Simulation summary

According to DFT-HSE06, substitutional Gd on the Ti site in rhombohedral BTO has a nearest-neighbor Gd-O distance (charge state +1) of 2.19 angstrom, an off-centre displacement of the Gd atom at charge +1 of 0.19 angstrom, a nearest-neighbor Gd-O distance (charge state -1) of 2.20 angstrom and an off-centre displacement of the Gd atom at charge -1 of 0.13 angstrom.